DFT results

compound	space group	system	functional	remark	result	experiment
MgNi2O3	Immm	(010) surface, ending in MgNi2O3 over MgNi2O3, from the bulk band edges	HSE	-	CBM depth below vacuum 0.89 eV	-
Si	-	Ru diffusing interstitially, q=0, unpaired electrons: 2	HSE	By the program's test, r2SCAN's top is a crossing of two electronic states, and not a smooth saddle	three-dimensional migration energy 1.07 eV	-
Cu₂O	#141	(112) slab, Cu termination above O, from the bulk band edges	HSE	-	ionization potential (IP) 6.41 eV	Cu2O (Pn-3m): ionisation energy = 5.15 eV (photoemission threshold)
Co₃In₂O₈	#12	(110) slab, O termination above O and In	r²SCAN	-	directionally averaged tensile surface stress 1.0 N/m	-
zinc-blende GaAs	F-43m	N on As's site next to Si on Ga's site	r²SCAN	-	(+/−) defect level above the top of the valence band 0.93 eV	-
YScAl₄	#216	(110) slab, a half-occupied layer of Al termination above YScAl₂	r²SCAN	-	surface energy per unit area 1.44 J/m²	-
ordered SiSe₀.₅S₁.₅	#8	(201̄) slab, S termination above Se, from the bulk band edges	r2SCAN+rVV10	-	ionization potential (IP) 6.19 eV	-
TiFeSi	#38	(010) slab, Ti termination above Si	r²SCAN	-	Δz of surface Ti (positive away from the slab center) -0.12 Å	-
MgCN₂	#194	Sc_Mg defect	HSE	further charges may be stable	(+/−) defect level above the top of the valence band 3.88 eV; (+/−) defect level below the bottom of the conduction band 1.09 eV	-
M'-YTaO₄	-	Oᵢ defect	r2SCAN with HSE06 band edges	-	zero-phonon line for electron capture in charge state 0 2.87 eV; Franck-Condon shift d_FC for capture of an electron by a center of charge 0 2.87 eV	-
LuBr₃	#148	-	r2SCAN+rVV10	-	volume 32.5 Å3/atom	-
tetragonal scheelite BiVO₄	-	antisite vanadium on the Bi sublattice	HSE	-	(2+/+) defect level above the top of the valence band 0.76 eV; (2+/+) defect level below the bottom of the conduction band 2.53 eV; (+/0) defect level above the top of the valence band 1.33 eV; (+/0) defect level below the bottom of the conduction band 1.95 eV; (0/−) defect level above the top of the valence band 2.29 eV; (0/−) defect level below the bottom of the conduction band 0.99 eV	-
Rb₂CuBr₂Cl₂	#64	(001) slab, Cl termination above Rb₂CuBr₂, from the bulk band edges	r2SCAN+rVV10	-	CBM depth below vacuum 5.59 eV	-
La₆Co₂Pt	#162	-	r2SCAN+rVV10	-	energy cost of exfoliation per unit area (ΔE_exf) 53.5 meV/Å^2; E_exf 259 meV atom⁻¹; interlayer binding energy for an energetically more favourable stacking 59.7 meV/Å^2; density of states D(E_F) of the free-standing layer 0.83 per eV per atom; monolayer work function 2.73 eV	-
Mg₃As₂	#206	Sc_Mg defect	r2SCAN with HSE06 band edges	further charges may be stable	E_ZPL (hole capture, initial charge 0) 1.87 eV; reorganisation energy λ for hole capture by a centre of charge 0 0.17 eV; mean energy of the phonons coupled to hole capture by a centre of charge 0 33 meV; lower limit of the Huang-Rhys parameter for hole capture at q = 0 5.2; classical hole capture barrier from the configuration coordinate diagram (initial charge 0) 4.18 eV; vertical emission energy for radiative hole capture by the 0 state 1.69 eV	-
Sc₂O₂S	#194	Ni_Sc defect, in the growth that favours it most	r2SCAN with HSE06 band edges	-	E_f(q = +1, E_F = E_VBM) 3.00 eV; E_f(q = 0, E_F = E_VBM) 2.99 eV; E_f(q = -1, E_F = E_VBM) 3.32 eV; E_f(q = -2, E_F = E_VBM) 6.01 eV; E_f(q = -3, E_F = E_VBM) 9.37 eV	-
Ca₃As₄	#43	(130) slab, 2 As termination above 3 Ca, from the bulk band edges	HSE	-	CBM depth below vacuum 3.33 eV	-
MgO	-	(Ga_Mg–Sc_Mg) defect complex	HSE	-	(2+/0) defect level above the top of the valence band 5.13 eV; (2+/0) defect level below the bottom of the conduction band 1.41 eV; (0/−) defect level above the top of the valence band 6.42 eV; (0/−) defect level below the bottom of the conduction band 0.12 eV	-
mackinawite (FeS)	-	(001) slab, S termination above 2 Fe, from the bulk band edges	r2SCAN+rVV10	-	ionization potential (IP) 5.23 eV	-
LiNbO3-type ZnGeO3	R3c	interstitial H, in the growth that favours it most	r2SCAN with HSE06 band edges	-	E_f(q = +1, E_F = E_VBM) -1.67 eV; E_f(q = 0, E_F = E_VBM) 1.99 eV	-
zircon-type HfSiO₄	-	(Si_Hf–Va_O) defect complex	HSE	shallow levels aren't counted	highest stable charge state 2 e; most negative stable charge state -2 e	-
Bi7Ta3O18	P1	N on O's site, site 1a at 0.12 0.51 0.43	r2SCAN with HSE06 band edges	-	(+/−) defect level above the top of the valence band 1.03 eV; (+/−) defect level below the bottom of the conduction band 2.63 eV	-
marcasite-type FeP₂	#58	Hᵢ defect, in the growth that favours it most	r2SCAN with HSE06 band edges	further charges may be stable	defect formation energy at mid-gap 1.44 eV	-
Al₂(SeO₄)₃	#148	(101̄4) slab, O termination above O and AlO	r²SCAN	-	surface energy per unit area 0.61 J/m²	-